crystal & space group & functional & remark & result \\
\hline
tetragonal CdAg$_{2}$SiO$_{4}$ & I$\bar{4}$ & DFT (r2SCAN) & - & electron density-of-states effective mass 0.34 m0; 300 K effective density of conduction-band states N$_{C}$ 5.1e+18 cm^-3; effective mass (holes) 1.3 m0; valence band DOS mass 1.4 m0; N$_{v}$ at 300 K 4.1e+19 cm^-3; splitting of the top two valence bands 0.99 eV \\
cubic Mn$_{2}$AgTe$_{4}$ & Fd$\bar{3}$m & r²SCAN+rVV10 & - & modulus of rigidity (G) 11.2 GPa; Young's modulus E 31.5 GPa; Poisson's coefficient ν 0.40; mass per unit volume 6.33 g/cm³; bulk modulus −V(∂P/∂V) 52.9 GPa; universal anisotropy factor A$_{U}$ 0.57 \\
PbCu4(AsO4)3 & P-1 & DFT (r2SCAN) & - & formation enthalpy -1.14 eV atom⁻¹ \\
monoclinic Ga$_{4}$Ta$_{3}$Zr$_{2}$ & P2$_{1}$/c & DFT (r2SCAN) & - & NN Ga–Ga separation 2.51 Å; nearest-neighbour bond length d(Ta–Ga) 2.59 Å; nearest-neighbour bond length d(Zr–Ga) 2.75 Å \\
monoclinic AgIrLa$_{2}$ & P2$_{1}$/m & DFT (r2SCAN) & - & ħω_p 3.43 eV; Fermi velocity v$_{F}$ (rms) 4.31 ×10⁵ m/s; product of electrical resistivity ρ and carrier mean free path λ 19.2 ×10⁻¹⁶ Ω m²; minimum plasma frequency 3.02 eV; maximum plasma frequency 4.00 eV; best-axis ρλ 14.9 ×10⁻¹⁶ Ω m² \\
monoclinic CrMn$_{5}$O$_{8}$ & C2/m & hybrid DFT (HSE06) & - & maximum absolute local magnetic moment on Mn (atomic-sphere integration) 4.03 μ_B; maximum absolute local magnetic moment on Cr (atomic-sphere integration) 2.44 μ_B \\
tetragonal HfAg$_{4}$Se$_{4}$ & I$\bar{4}$2m & r²SCAN+rVV10 & - & energy above the convex hull 95 meV per atom; cohesive energy of the solid 3.86 eV atom⁻¹; mass per unit volume 6.72 g/cm³; energy of formation including the spin-orbit interaction -0.499 eV atom⁻¹ \\
orthorhombic Pd$_{3}$CuO$_{6}$ & Cmmm & DFT (r2SCAN) & elastically unstable & mass per unit volume 7.27 g/cm³ \\
monoclinic Rb$_{2}$SiOSe$_{2}$ & C2/m & r²SCAN+rVV10 & - & nearest-neighbour bond length d(Si–O) 1.71 Å; nearest-neighbour bond length d(Si–Se) 2.21 Å; nearest-neighbour bond length d(Rb–Se) 3.38 Å \\
tetragonal CuRaSF & P4/nmm & DFT (r2SCAN) & - & electron mass m* in the basal (ab) plane 0.34 m0; m$_{e}$* along c 1.3 m0 \\
SbSe6IF6 & P2/c & r²SCAN+rVV10 shifted to the HSE06 gap & - & calculated blueshift of the absorption onset from the bandgap 0.06 eV; absorption threshold for vertical transitions at α = 10 μm⁻¹ 2.37 eV; α$_{direct}$ at λ = 589 nm 0.00 per μm; photovoltaic efficiency limit of a 0.5 μm film from direct optical transitions 15.3 % \\
YPd7Au4 & P-1 & DFT (r2SCAN) & - & Y 4d orbital occupancy per atom 1.9; barycentre of the filled part of the Y 4d band referenced to the Fermi energy -3.23 eV; Pd 4d orbital occupancy per atom 9.4; barycentre of the filled part of the Pd 4d band referenced to the Fermi energy -2.34 eV; Au 5d orbital occupancy per atom 9.7; barycentre of the filled part of the Au 5d band referenced to the Fermi energy -4.21 eV \\
Hf4ZrN6 & Cmcm & DFT (r2SCAN) & - & Re ε$_{r}$ at 633 nm wavelength 1.7; imaginary part of the dielectric constant at a wavelength of 633 nm 2.4 \\
orthorhombic Cu$_{2}$BaGe$_{2}$O$_{7}$ & Pnma & DFT (r2SCAN) & - & stiffness matrix element C$_{11}$ 91.7 GPa; stiffness matrix element C$_{12}$ 56.3 GPa; stiffness matrix element C$_{13}$ 65.8 GPa; stiffness matrix element C$_{22}$ 165 GPa; stiffness matrix element C$_{23}$ 68.1 GPa; stiffness matrix element C$_{33}$ 136 GPa \\
monoclinic Ga$_{2}$Ca$_{4}$Ge$_{5}$ & P2/m & DFT (r2SCAN) & - & R(450 nm) 51 %; R(550 nm) 50 %; R(633 nm) 44 %; R(650 nm) 43 % \\
tetragonal Pd$_{2}$NpGe$_{2}$ & I4/mmm & DFT (r2SCAN) & - & NN Ge–Ge separation 2.45 Å; nearest-neighbour bond length d(Pd–Ge) 2.52 Å; nearest-neighbour bond length d(Np–Ge) 3.27 Å \\